Simulation summary

formula  symmetry  case  expt.  functional  remark  formation energy per atom [eV per atom]
HfY₂Zn₁₂Zr  P6̄m2, hexagonal  -  -  DFT (r2SCAN)  -  -0.30
Mn2SnAl  P4/mmm  -  -  optB86b-vdW  -  0.09
Cd₂S₃Sn  Immm, orthorhombic  -  -  LAK  doubtful: it includes the strain energy of another functional's geometry  -0.64
FeMn  Pm3̄m, cubic  -  -  DFT (LDA)  doubtful: it includes the strain energy of another functional's geometry  0.23
H₄IN phase III  -  -  H4IN (Fm-3m): formation enthalpy -201.4 kJ/mol, or -0.3479 eV/atom (298 K)  r2SCAN+D3(BJ)  -  -0.57
AsK₄PZn  R3m, rhombohedral  -  -  PET-OMat-S (machine-learned potential)  -  -0.44
F₄H₂Mg  C2/m, monoclinic  -  -  r2SCAN+D3(BJ)  -  -2.52
C₄H₆O  C2/c, monoclinic  -  -  vdW-DF-cx  doubtful: it includes the strain energy of another functional's geometry  -0.13
Ag₃Mn  P4/mmm, tetragonal  -  -  PET-OMat-S (machine-learned potential)  -  0.16
CoPdSi₄  R3̄m, rhombohedral  -  -  DFT-PBEsol  -  -0.44
Pd₃Si₄  R3̄m, rhombohedral  -  -  OFR2  doubtful: it includes the strain energy of another functional's geometry  -0.31
Se₃Sn₂Te  R3m, rhombohedral  -  -  optB88-vdW  doubtful: it includes the strain energy of another functional's geometry  -0.12
C₄HfSiTa₂  P3m1, trigonal  -  -  DFT-PBEsol  -  -0.02
AuFe₂Zr₃  P4/mmm, tetragonal  -  -  DFT-PBEsol  -  -0.33
O₄SiTi  P2₁, monoclinic  -  -  DFT (LDA)  doubtful: it includes the strain energy of another functional's geometry  -3.16
Br₄Cl₂Cs₂Ir  I4/mmm, tetragonal  -  -  MS-PBEl  doubtful: it includes the strain energy of another functional's geometry  -1.04
Cd₂InLiTe₄  I4̄2m, tetragonal  -  -  DFT (r2SCAN)  -  -0.67
Mg₇O₈Sn  R3̄m, rhombohedral  -  -  MACE-MPA-0 (machine-learned potential)  -  -2.56
AlBa₃Sn₂Zn  Imm2, orthorhombic  -  -  vdW-DF-cx  doubtful: it includes the strain energy of another functional's geometry  -0.55
PoCl2  P4/mmm  started as Pmmm  -  DFT (r2SCAN)  -  -0.29
HfTe  P6₃/mmc, hexagonal  -  -  RPA@PBEsol  doubtful: it includes the strain energy of another functional's geometry  -0.64
Hf2AuNiCu2In2  P-4m2  -  -  hybrid DFT (HSE06)  -  -0.36
SrPtH4  Immm  -  -  PET-OMat-S (machine-learned potential)  -  -0.54
Ge₃Pb₅  Fmm2, orthorhombic  -  -  r2SCAN+rVV10  doubtful: it includes the strain energy of another functional's geometry  0.27